Calculated properties

| compound | space group | functional | density [g/cm3] | E_coh [eV/atom] | Fermi-level density of states [per eV per atom] |
|---|---|---|---|---|---|
| Ge3SeTe2 | Cmc2_1 | r²SCAN+rVV10 | 5.47 | 3.36 | 0.08 |